Calculated properties

Within r²SCAN+rVV10, monoclinic TlHgPF6 (Cm, monoclinic) is found to have a nearest neighbours (P–F) of 1.61 Å, a nearest neighbours (Hg–F) of 2.99 Å and a nearest neighbours (Tl–F) of 3.00 Å.
Within DFT (r2SCAN), tetragonal TiMoZn2 (P4/mmm, tetragonal) is found to have a colour CIELAB (L*) of 80, a colour CIELAB (a*) of 0.00, a colour CIELAB (b*) of -1 and a colour CIELAB (C*) of 1.
cubic La12Rh6Bi (Im-3, cubic) was studied in DFT (r2SCAN), where its states at Fermi level with spin-orbit coupling equals 0.57 per eV per atom.
monoclinic InIrSe3 (C2/m, monoclinic) was studied in r²SCAN+rVV10, where its mean Bader basin volume (In) equals 17.8 Å³, its mean Bader basin volume (Ir) equals 17.4 Å³ and its mean Bader basin volume (Se) equals 27.9 Å³.
SrAu3Bi3 (P63/m) was studied in r²SCAN+rVV10, where its volume equals 26.8 Å³ per atom.
orthorhombic La2CuInSe5 (Pnma, orthorhombic) was studied in DFT (r2SCAN), where its bulk over shear modulus equals 2.25, its longitudinal sound speed equals 4.14 km/s, its transverse sound speed equals 2.19 km/s, its mean sound speed equals 2.44 km/s, its Debye temperature equals 250 K and its minimum lattice thermal conductivity equals 0.56 W/(m K).
Within DFT (r2SCAN), 121Sb Mössbauer spectroscopy of tetragonal Ag3SbS4 (I-42m, tetragonal) is found to have an isomer shift against InSb (Sb) of 1.33 mm/s, a quadrupole coupling (Sb) of -0.14 mm/s, a field gradient Vzz (Sb) of 0.32 ×10²¹ V/m² and a field gradient's asymmetry (Sb) of 0.00.
AcPtSn2 (Cmcm) was studied in DFT (r2SCAN), where its volume equals 26.6 Å³ per atom.
Ca2(OH)2IBr (Cm) was studied in r²SCAN shifted to the HSE06 gap, where its refractive index at long wavelengths equals 1.79, its electronic permittivity equals 3.19, its refractive index at 589 nm equals 1.82, its birefringence at long wavelengths equals 0.024, its birefringence at 589 nm equals 0.028 and its Abbe number equals 32.
tetragonal YIr4Si2 (P4_2/mnm, tetragonal) was studied in DFT (r2SCAN), where its plasma frequency equals 3.67 eV, its rms Fermi velocity equals 4.06 ×10⁵ m/s, its resistivity times mean free path equals 16.3 ×10⁻¹⁶ Ω m², its lowest plasma frequency equals 3.02 eV, its highest plasma frequency equals 4.70 eV and its resistivity times mean free path along best axis equals 9.64 ×10⁻¹⁶ Ω m².
orthorhombic Li3AuSe2 (Ibam, orthorhombic) was studied in DFT (r2SCAN), where its electron density of states mass equals 0.62 m_e, its effective density of conduction states at 300 K equals 1.2e+19 per cm³, its distance to the next conduction band equals 0.36 eV, its hole mass equals 0.78 m_e, its hole density of states mass equals 1.2 m_e and its effective density of valence states at 300 K equals 3.3e+19 per cm³.
CsCo4Cl8 (P3) was studied in r²SCAN+U+rVV10, where its effective density of valence states at 300 K equals 7.4e+20 per cm³, its distance to the next valence band of its spin equals 1.50 eV and its distance to the valence top of the other spin equals 2.00 eV.
Within DFT (r2SCAN), VCrCo6 (P-6m2) is found to have a volume of 10.9 Å³ per atom.
Within r²SCAN + SOC, cubic NaLiBa2H6 (Fm-3m, cubic) is found to have a r2SCAN gap with the coupling of 2.76 eV.
Within DFT (r2SCAN), Ba2AuZn7 (P-4m2) is found to have a states at the Fermi level of 0.61 per eV per atom.
monoclinic Cs2Np2O7 (C2/m, monoclinic) was studied in r²SCAN+U, where its energy above hull equals 0.0 meV/atom and its density equals 6.62 g/cm³.